First-principles data

Crystal & Symmetry & Case & Method & Theoretical bandgap [eV] & experiment \\
\hline
cotunnite-type strontium hydride & No. 62 & biaxial ε$_{∥}$ = -3.6%, (001) plane & HSE06@PBE & 4.13 & - \\
wurtzite indium antimonide & - & - & revPBE & 0.00 & InSb (zincblende, F-43m): band gap 0.18 eV (298 K) \\
double perovskite Cs2AgAsCl6 & Fm-3m & +2.4% uniaxial strain along [001] & PBE & 1.23 & - \\
HfTiN & No. 65 & biaxial ε$_{∥}$ = -1.5%, (001) plane & LAK & 0.00 & - \\
ordered W$_{0.75}$Mo$_{0.25}$Te$_{2}$ & No. 6 & - & r²SCAN+rVV10 & 0.00 & - \\
WO2 & - & sheet & HSE06@PBE & 2.17 & - \\
SnZn3O4 & Imm2 & - & PBEsol & 1.54 & - \\
ZnGeN2 & Ima2 & at 15 GPa & PBEsol & 0.00 & ZnGeN2 (Pna21) at ambient pressure: band gap 3.2 eV \\